Computed values

Calculations on the (112) surface of Fe8Co3 (C2/m) with r²SCAN yield a γ_surf of 2.7 J/m^2.